DFT results

[GFN1-xTB (tight binding)] tetragonal B5N4P (I-4), uniaxial strain ε = +1.6% along [001]: strain energy = 2.797 meV atom⁻¹, σ_uniaxial (tensile > 0) = 8.019 GPa
[HSE] Al3B2As5 (R3m), -1.2% biaxial strain in the (10-10) plane: average volume per atom = 18.8 Å³/atom
[HISS] tetragonal Ba2SeH2 (I4/mmm), +1% (100) biaxial strain (remark: without LO-TO splitting): highest-frequency Γ mode without LO–TO splitting = 869 cm^-1
[PBEsol on HSE06 bands with spin–orbit coupling] α-mercury sulfide, -4.5% (10-10) biaxial strain: one-third of the trace of the electron mobility tensor at 300 K = 54.22 cm² V⁻¹ s⁻¹, average electron mobility μ_e parallel to the strain plane at 300 K = 59.20 cm² V⁻¹ s⁻¹, electron mobility perpendicular to the strained plane at 300 K = 44.26 cm² V⁻¹ s⁻¹, μ_h (300 K, directional average) = 24.43 cm² V⁻¹ s⁻¹, average μ_h in the strain plane at 300 K = 29.03 cm² V⁻¹ s⁻¹, hole mobility μ_h normal to the plane of strain at 300 K = 15.21 cm² V⁻¹ s⁻¹; vs experiment: unstrained HgS (trigonal, P3121): electron mobility 45 cm²/(V s) (300 K, Hall mobility)
[r2SCAN+D3(BJ)] trigonal Hf2ZrSSe5 (P3m1): directionally averaged hole effective mass (harmonic mean) = 0.288 m_0
[M06-2X] chalcopyrite zinc tin nitride: calculated minimum vertical band gap = 4.354 eV
[HSE] BaY2O4 (Fd-3m): calculated minimum vertical band gap = 5.262 eV, directionally averaged hole effective mass (harmonic mean) = 1.338 m_0, Voigt–Reuss–Hill shear modulus = 37.17 GPa, polycrystalline Young's modulus (Hill) = 100.5 GPa, VRH Poisson's ratio = 0.351, longitudinal acoustic velocity (polycrystalline average) = 5.616 km/s; vs experiment: BaY2O4 (orthorhombic, Pnma): Young's modulus 108 GPa
[GGA-PBEsol] orthorhombic HgZn2Rb3Cs3Te3 (Imm2): highest phonon frequency at q = 0 for the cell used in the calculation = 82.22 cm^-1, enthalpy of mixing ΔH_mix from the F-43m end members CsRbHgTe and CsRbZnTe = 0.038 meV atom⁻¹